VIr [C2/m]
functional: AM05
DOS within ~0.4 eV of EF: 1.074 states/eV per atom

Ti3RuPt2Fe3Al3 [No. 44]
functional: DFT-r2SCAN
remark: doubtful
DOS within ~0.4 eV of EF: 0.328 states/eV per atom
DOS spin polarization near EF: 12.03 %
G_VRH: 110.4 GPa
Young's modulus (Voigt–Reuss–Hill average): 275.5 GPa
max. Γ phonon freq. (computed cell): 354.6 cm^-1
largest atomic spin magnetic moment: 1.205 Bohr magnetons